At the r2SCAN+rVV10 level, a parallel bilayer of BN with its upper layer shifted 5/12 of the cell's long diagonal from Ab Ab stacking (at -1% biaxial strain, sites lettered from the bottom, anions in capitals, Ab Bc is at 1/3) (remark: not checked against measurements) shows an energy relative to Ab Bc stacking of 2.38 meV per unit cell, a spacing of the atomic planes bounding the van der Waals gap of 3.311 Å and an electrostatic potential step Δφ across the slab (vacuum above minus below) of 75.1 mV.